DFT results

Within DD-r2SCAN, a platinum-on-magnesium substitution (Pt_Mg) in MgO (in its lowest form at each charge) (remark: the supercell may bias an open shell's anisotropy; not checked against measurements) is found to have a principal value of the isotropic elastic dipole tensor, P, for q = 0 (positive = expansive) of 8.5 eV.
Within r2SCAN, indium on a lattice site (In_C) in cubic C (Fd-3m, cubic) (in its lowest form at each charge) is found to have an isotropic elastic dipole in charge state -1 with the Fermi level at the VBM (positive for lattice expansion) of 47.2 eV.
Within PBEsol, a cobalt-on-aluminum substitution (Co_Al) in CsCl-type RuAl (remark: not checked against measurements) is found to have a diagonal component of the isotropic elastic dipole tensor, P11 = P22 = P33 (positive for lattice expansion) of -3.1 eV.
Within RPBE, a zinc-on-nickel substitution (Zn_Ni) in fluorite-type NiSi₂ (remark: not checked against measurements) is found to have a diagonal component of the isotropic elastic dipole tensor, P11 = P22 = P33 (positive for lattice expansion) of 10.4 eV.
Within r2SCAN, an iridium-on-nickel substitution (Ir_Ni) in B2 NiAl (Pm-3m, cubic) (remark: not checked against measurements) is found to have a diagonal component of the isotropic elastic dipole tensor, P11 = P22 = P33 (positive for lattice expansion) of 4.9 eV.
Ta on Si's site in zinc-blende SiGe (F-43m) (an ordered alloy, in its lowest form at each charge) was studied in DD-r2SCAN (remark: not checked against measurements), where its isotropic elastic dipole in charge state -1 with the Fermi level at the VBM (positive for lattice expansion) equals 6.1 eV.
Within RPBE, Ga on Sc's site in L12 Al3Sc (Pm-3m) (remark: not checked against measurements) is found to have a diagonal component of the isotropic elastic dipole tensor, P11 = P22 = P33 (positive for lattice expansion) of 1.3 eV.
Within RPBE, Zr on Rh's site in Rh (Fm-3m) (remark: the same calculation in PBEsol missed its lab check) is found to have a diagonal component of the isotropic elastic dipole tensor, P11 = P22 = P33 (positive for lattice expansion) of 9.6 eV.
Within r2SCAN, gallium on a lattice site next to arsenic on a lattice site (Ga_Si–As_Si) in Si (in its lowest form at each charge) is found to have a principal value of the isotropic elastic dipole tensor, P, for q = 0 (positive = expansive) of 3.0 eV.
A lithium-on-indium substitution (Li_In) in InP (in its lowest form at each charge) was studied in DD-r2SCAN, where its isotropic elastic dipole in charge state -2 with the Fermi level at the VBM (positive for lattice expansion) equals -3.5 eV.
Within r2SCAN, gallium on a lattice site (Ga_Al) in Al (remark: the same calculation in PBEsol missed its lab check) is found to have a diagonal component of the isotropic elastic dipole tensor, P11 = P22 = P33 (positive for lattice expansion) of 0.5 eV.
Within r2SCAN, molybdenum on a lattice site (Mo_Ag) in Ag (remark: the same calculation in PBEsol missed its lab check) is found to have a diagonal component of the isotropic elastic dipole tensor, P11 = P22 = P33 (positive for lattice expansion) of 1.1 eV.
Within DD-r2SCAN, tin on a lattice site (Sn_Ge) in Ge (in its lowest form at each charge) is found to have a principal value of the isotropic elastic dipole tensor, P, for q = 0 (positive = expansive) of 5.0 eV.
A silicon-on-titanium substitution (Si_Ti) in TiN was studied in PBEsol (remark: not checked against measurements), where its diagonal component of the isotropic elastic dipole tensor, P11 = P22 = P33 (positive for lattice expansion) equals -4.5 eV.
A germanium-on-silicon substitution (Ge_Si) in 4H-SiC (in its lowest form at each charge) was studied in r2SCAN (remark: not checked against measurements), where its principal value of the isotropic elastic dipole tensor, P, for q = 0 (positive = expansive) equals 4.2 eV.
A silicon-on-zirconium substitution (Si_Zr) in B1 ZrN was studied in RPBE (remark: not checked against measurements), where its diagonal component of the isotropic elastic dipole tensor, P11 = P22 = P33 (positive for lattice expansion) equals -8.4 eV.